First-principles data

Q: What does DFT-r2SCAN give for orthorhombic YCu2Ag2Zn2 in Imm2?
A: The mean distance from Ag to its 11 nearest neighbours is 2.813 Å.